Calculated properties

[DFT (r2SCAN)] Co2Ni3Cu2 in Cm: magnetic moment = 0.79 μB/atom
[DFT (PBE)] InMnO3 in P63/mmc, ferromagnetic (0001) planes stacked antiferromagnetically: magnetic moment = 0.00 μB/atom
[PBE+U] EuHfCu7 in C2/m: magnetic moment = 0.80 μB/atom
[DFT (PBEsol)] CoCuNi in P3m1: magnetic moment = 0.70 μB/atom
[DFT (PBEsol)] HfNbTi2O8 in C222: magnetic moment = 0.04 μB/atom
[DFT (PBE)] Ti8Co7Al15 in Imm2: magnetic moment = 0.00 μB/atom
[DFT (LDA)] hcp Co in P63/mmc: magnetic moment = 1.44 μB/atom [expt.: saturation moment per atom = 1.7 μB (hcp)]
[DFT (PBE)] Ti2MnFe in P4/mmm, (001) plane strained biaxially by +2.25%, remaining dimensions unchanged: magnetic moment = 0.15 μB/atom
[SCAN] Li2MnV3O8 in P63mc: magnetic moment = 0.57 μB/atom
[DFT (PBEsol)] Ti3Ga in Fm-3m: magnetic moment = 0.34 μB/atom
[RPBE] CoPtAl2 in P4/mmm, under biaxial strain of +2% in the (001) plane: magnetic moment = 0.18 μB/atom
[DFT (PBEsol)] Fe6TeSe5 in R32: magnetic moment = 0.00 μB/atom
[DFT (PBEsol)] CoMgCr4O8 in F-43m (remark: not the ground state; doubtful): magnetic moment = 1.07 μB/atom
[PBE+U] Gd4CdCoS8 in F-43m: magnetic moment = 2.21 μB/atom
[DFT (PBE)] Cs2VPbI6 in Fm-3m: magnetic moment = 0.30 μB/atom
[DFT (PBEsol)] TiCoAl2 in Fm-3m, at 4.5 GPa (remark: doubtful): magnetic moment = 0.34 μB/atom